DFT results

r2SCAN+rVV10 run on Bi1 Cu1 O2(001) surface (space group P21/m) finished: surface energy per unit area = 0.34 J m-2
DFT-r2SCAN run on Cu1 Ta3(100) surface (space group Pm-3n) finished: surface energy per unit area = 2.62 J m-2